Calculated properties

PBEsol (partly with r2SCAN force constants) + T-matrix and Boltzmann transport predicts that an As_{Zn} center in wurtzite zinc(II) oxide (charge state +3, free-carrier scattering neglected, directionally averaged) (remark: the same calculation in r2SCAN missed its lab check on dopants that give free carriers; the defect's scattering is probably a little low) has a κ_lat(300 K) at a defect concentration of 1×10¹⁷ cm⁻³ of 46.3 W/(m·K), a lattice thermal conductivity κ_L (300 K, 1e18 defects/cm³) of 45.7 W/(m·K), a lattice thermal conductivity κ_l (300 K, 1e19 defects/cm³) of 41.1 W/(m·K), a lattice thermal conductivity κ_L (300 K, 1e20 defects/cm³) of 25.7 W/(m·K) and a k_L (300 K, defect conc. 1e21 cm⁻³) of 10.4 W/(m·K).
rev-vdW-DF2 predicts that H transfer from adsorbed CH4 to the Si/Ti-terminated C54-TiSi2(131) surface (unit cell with a < b < c) to give CH3* and H* (remark: not checked against measurements) has a reaction energy with each species adsorbed separately of 0.33 eV.
rev-vdW-DF2//r2SCAN+rVV10 predicts that the reaction Br* + H* → HBr(g) (recombinative desorption) at the two atoms of one dimer (Si-Br and Ge-H) on otherwise clean Si(001)-2×1 (2.36 nm² cell) (remark: not checked against measurements) has an overall reaction energy, products separated of 2.23 eV.
r2SCAN+rVV10 predicts that 5-atom Al cluster on CH3-covered Si(111) with full coverage of one CH3 on each top-layer Si atom (lowest-energy structure lying parallel to the surface) (remark: may include a change of the surface itself) has a shortest Al-Al internuclear distance in the cluster of 2.47 Å, a distance to the nearest surface H atom of 3.12 Å, a m_s of the cluster (Hirshfeld, net) of 0.8 μ_B and a cluster/support interaction energy with the isolated cluster kept at its adsorbed geometry (positive for attraction) of 0.50 eV.
ωB97M-V/SMD//B3LYP-D4 gives Si-F cleavage by NH3(aq) in Si(OH)3-F (3 extra explicit H2O, [etchant] = 1 M, associative pathway) (remark: this method missed its lab check) a contribution of the gas-phase electronic energy to Δ‡G at T = 25 °C of -6.0 kJ mol⁻¹, a continuum solvation component of the Gibbs free energy barrier at 25 °C of 1.1 kJ mol⁻¹, a zero-point energy contribution to the Gibbs free energy of activation at 25 °C of 19.1 kJ mol⁻¹, a finite-temperature enthalpy correction to the Gibbs free energy barrier (without ZPVE) at 25 °C of -6.8 kJ mol⁻¹ and an entropic contribution (−TΔS‡) to the Gibbs free energy of activation at 25 °C of 64.0 kJ mol⁻¹.
r2SCAN meta-GGA predicts that AlN (wurtzite), Li content 2.08% and Si content 4.17% of cation sites (fully relaxed, single Al45Si2LiN48 SQS) has an ε_⊥^S (static, E ⊥ c) of 7.87 and a static relative permittivity ε_r along c at constant strain of 9.32.
r2SCAN ΔSCF gives an O atom (neighbours Ga at 1.84 Å (which has 3 O), Ga at 1.87 Å (4 O), Zn at 1.97 Å (5 O); 2.88 Å from the defect) at an O vacancy holding two H (charge 0; as two H on metals; the missing O was bonded to 1 In, 1 Ga and 1 Zn; nearest metals Ga at 2.2 Å, Zn at 2.2 Å, In at 2.3 Å, Zn at 3.3 Å and Zn at 3.5 Å) in amorphous In-Ga-Zn oxide (In:Ga:Zn = 1:3:6) (remark: not checked against measurements; a learned potential made the glass) an O 1s XPS binding energy shift vs. the mean over O atoms in the defect-free film of 0.26 eV.
DD-PBE0 predicts that interstitial O in non-crystalline Ga-Zn oxide of metal ratio Ga:Zn = 1:5 (site that at defect charge 0 hosts a peroxo group, with two O–Zn bonds of 1.94 and 2.00 Å from one O and two of 1.96 and 1.97 Å from the other) (remark: a learned potential made the glass; not checked against measurements, and a related check on crystals missed; a single hole may be bound too weakly; one site in one model) has a correlation energy U including structural relaxation of -0.64 eV.
HSE06 ΔSCF on r2SCAN geometries gives an O atom (of a hydroxyl; neighbours Zn at 1.97 Å (which has 5 O), In at 2.25 Å (6 O); H at 0.983 Å; 0.98 Å from the defect) at interstitial H (charge +1; as a hydroxyl; nearest metals Ga at 2.3 Å, Zn at 2.5 Å, In at 2.5 Å, Ga at 2.6 Å and Zn at 2.9 Å) in a-InGaZnO (In:Ga:Zn = 2:1:2) (remark: a learned potential made the glass; without the cell's charged background, about 0.2 eV higher per unit of positive charge) an O 1s XPS binding energy shift vs. the mean over O atoms in the defect-free film of 1.24 eV.
PBEsol ΔSCF on r2SCAN geometries gives a nearest-neighbor B_{Si}–H_{i} pair in 4H-silicon carbide (4H polytype, charge 0, on the Si site with 4 C at 1.89 to 1.90 Å, atom: C with 1 B at 1.65 Å and 3 Si at 1.90 to 1.92 Å, 1.6 Å from the defect) (remark: such values missed their lab check) a C 1s core-level shift relative to the same site in the perfect crystal of 0.15 eV and a C 1s XPS chemical shift vs. the mean of all carbon sites in the defect-free crystal of 0.17 eV.
r2SCAN+rVV10 gives a theta-Al2O3 (100) slab model (space group C2/m, 6 cation layers, no substrate) (indexed on a 11.8 × 2.9 × 5.6 Å cell, 2×1 cell, with 1 × (O replaced by 2 F) on each face per 33 Å² cell) (remark: the same calculation in HSE06 missed its lab check; the k-mesh can miss a band edge) an IP (bulk VBM, average of both sides) of 9.41 eV.
CCSD(T)//PBE0-D3(BJ) gives the gas-phase reaction cyclo[C(CH2CH3)(SiH3)CHCHCHCH] → EtCp + SiH3 (remark: not checked against measurements) a reaction enthalpy Δ_rH at T = 298 K of 281.9 kJ mol⁻¹.
rev-vdW-DF2 gives N adsorbed on Cu(111) (2.0 N/nm², most stable site) (remark: this method missed its lab check on pure metals) an E_ads(N) vs. NH3(g) − 3/2 H2(g) (exothermic if < 0) of 2.20 eV.
ωB97M-V/C-PCM//B3LYP-D4 gives the Si–N bond-breaking reaction between H3PO4 and Si(OH)2-NH in the Si3N4 model ring Si(OH)2NH(SiH2NH) under aqueous conditions (microsolvated by 3 extra waters, 1 mol/L etchant, associative route, not the most favorable path found) (remark: this method missed its lab check; rough, as a constrained structure stands in for a saddle; ωB97M-V's Si-N barriers are far below those from measured etch rates) a ΔG‡ at 25 °C (maximum rise in G from the reactants or any prior minimum) of 16.2 kJ mol⁻¹.
DD-RSH-CAM gives a Ru_{i} center in CuAu-ordered Ga0.5Al0.5As (alloy with an ordered atomic arrangement) a Ru–Al nearest-neighbour bond length for charge +2 of 2.60 Å, a Ru–Al nearest-neighbour bond length for charge +1 of 2.57 Å and a Ru–Al nearest-neighbour bond length for charge 0 of 2.53 Å.
LAK on r2SCAN geometries predicts that an H atom (neighbours Ga at 1.70 Å (which has 4 O), In at 2.00 Å (4 O); nearest O at 2.57 and 2.75 Å) at an O vacancy holding one H (charge +1; as H on metal; the missing O was bonded to 2 In and 1 Ga; nearest metals Ga at 1.9 Å, In at 2.1 Å, In at 2.7 Å, In at 3.5 Å and In at 3.6 Å) in InGaZnO4 with an amorphous structure (remark: such values missed their lab check, which had only other elements; a learned potential made the glass) has a ²H quadrupolar coupling constant (C_Q) of 0.045 MHz and an asymmetry η_Q of the quadrupole coupling tensor of 0.69.
HSE06 + Boltzmann transport with a constant mean free path gives Ni4Y3B4C3 (I4/mmm) (structure optimized with r2SCAN) (remark: the same calculation in r2SCAN missed its lab check) an effective carrier density derived from the magnitude of the averaged Hall coefficient at 295 K of 1.14 ×10²² cm⁻³ and a Hall mobility at 295 K normalized to a 1 nm mean free path of 2.61 cm² V⁻¹ s⁻¹.
PBE0-D3(BJ)//ωB97X-D3(BJ) gives O atom elimination from MoO2ClI upon gas-phase electron capture to leave the MoOClI⁻ anion (remark: not checked against measurements) a thermodynamic energy threshold E_thr at 0 K of 3.74 eV.
transition-state theory on optB88-vdW//r2SCAN+rVV10 predicts that the reaction [C5H7O2]* + Ru(dmpd)2 → dmpd* + [C5H7O2]Ru(dmpd) (Ru(dmpd)2 = bis(2,4-dimethylpentadienyl)ruthenium) at a full inhibitor layer of acetylacetone (enol) (bound by Hacac + NH2* → C5H7O2* + NH3; 3.4 per nm²) on amorphous Si3N4 with 4.3 NH2 and 4.3 NH per nm² (1.16 nm² cell, gas at 10 Pa) (remark: not checked against measurements; from a constrained structure, not a true saddle; its edge-sharing tetrahedra may be unusually reactive; one patch of a glass that a learned potential made; the final products' energy is unknown; the slab has a lower form; with estimated vibrations) has a log10 of the site-normalized net reaction rate in s⁻¹ at 150 °C, with competing channels neglected of -84.6, a log10 of the site-normalized net reaction rate in s⁻¹ at 250 °C, with competing channels neglected of -68.9 and a log10 of the site-normalized net reaction rate in s⁻¹ at 350 °C, with competing channels neglected of -58.1.
ωB97M-V//ωB97X-D3(BJ) predicts that the Ge⁺ + Cl + 2e⁻ channel of gas-phase GeCl electron ionization (remark: not checked against measurements) has a thermodynamic energy threshold E_thr at 0 K of 11.73 eV.
B3LYP-D4/C-PCM gives the third transition state in the aqueous cleavage of the Si-N bond of Si(NHSiH3)(OH)2-NHSiH3 (a cluster model of silicon nitride) by water (helped by H3PO4) (3 further explicit waters, etchant at 1 mol/L, associative path; at this point: H transfer) a Si–N_LG distance (LG: leaving group) of 2.063 Å and a modulus of the imaginary frequency ω_i of 841 1/cm.
r2SCAN+rVV10 gives α-PbO2-type TiO2 with 4 Ta for Ti and 1 Ti vacancy in 16 formula units (lowest arrangement found, stress-free, space group C2) (remark: not checked against measurements; the α-PbO2-type cell's phonons weren't tested) a smallest unit-cell parameter of 4.589 Å, a second-longest unit-cell edge of 4.945 Å, a longest lattice parameter of 5.551 Å, a V_cell/Z of 31.49 Å³ and a Δr_max from ideal atomic positions of 0.30 Å.
r2SCAN+rVV10 predicts that atomic H on OH/H2O-covered GaN(0001) (OH on 75% and H2O on 25% of top Ga atoms) (areal density of adsorbates: 0.95 nm⁻²) (remark: a self-trapped state could be lower; the gap nearly closes, so it's sensitive to the cell and method; distant slab atoms move, so it may depend on the cell's size; the slab has an unscreened polarization field; the surface is metastable, as it has a lower form) has a d_min(H_ads-O_surf) of 1.02 Å.
r2SCAN+rVV10//rev-vdW-DF2 gives Ir(MeCp)(cod) adsorbed on Ir(111) precovered with 5.6 NH per nm² (1.61 nm² cell, cod: 1,5-cyclooctadiene) (remark: the same calculation in rev-vdW-DF2 missed its lab check on clean surfaces; the layer has a lower arrangement that the search missed; the search may have missed a lower arrangement of the layer; it binds differently on the clean surface) a shift in adsorption energy vs. the clean surface (positive if weaker) of 0.31 eV.